Task: estimate the r²SCAN+rVV10 with HSE06 band edges result for In-site Sn in orthorhombic Ba2InSbSe5 in Cmc21 (remark: further charges may be stable; By its imaginary polar vibration the perfect crystal would distort at 0 K, and these numbers are for the undistorted form).
Answer: emission width at 300 K (hole capture at charge -1) 0.38 eV

Task: estimate the DFT (r2SCAN) result for the (11-20) surface of Cs3Y2(NH2)9 in R-3c (ending in 2 H over 2 H and 2 Cs, from the bulk band edges).
Answer: electron affinity 0.44 eV

Task: estimate the hybrid DFT (HSE06) result for the (110) surface of luzonite-type Ga3InN4 (outermost layer N, subsurface 2 Ga, from the bulk band edges).
Answer: electron affinity 4.38 eV

Q: What does DD-RSH-CAM give for Zn-site Hf in rhombohedral ZnInGaO4 (IGZO) in R3m (remark: further charges may be stable)?
A: The transition level above valence band (+2/+1) is 4.36 eV, the transition level below conduction band (+2/+1) is 0.11 eV, the transition level above valence band (+1/0) is 4.44 eV and the transition level below conduction band (+1/0) is 0.03 eV.